Within PBE, Ti2W5 (space group Fmmm, no. 69) (+2% [100] uniaxial strain) is found to have a density of states within about 0.2 eV of the Fermi energy of 0.854 states/eV per atom.
ZrNbTi2Si4 (space group Pmmm) was studied in PBEsol, where its mean atomic volume equals 15 Å3/atom.
ordered Zn0.8Hg0.2Te (space group Imm2, no. 44) was studied in PET-MAD-S 1.6+D3(BJ) (machine-learned potential) (remark: without LO-TO splitting), where its highest-frequency Γ mode without LO–TO splitting equals 191 cm-1.
LiSbS2 (space group P4/mmm) was studied in rSCAN (remark: doubtful: it includes the strain energy of another functional's geometry), where its E_f equals -0.7 eV/atom.